Computed values

Calculations on CHCHC(O)CHC* + O* → CCHC(O)CHC* + OH* on Ru(0001) with r²SCAN+rVV10//rev-vdW-DF2 (remark: not checked against measurements) yield a reaction energy (each species adsorbed separately) of 0.50 eV.

Calculations on decomposition of adsorbed MoO(OH)Cl2 to adsorbed MoOCl2 and adsorbed OH on the Mo(111) surface with RPBE//rev-vdW-DF2 (remark: this method puts whole depositions too far uphill) yield a reaction energy (each species adsorbed separately) of -0.36 eV.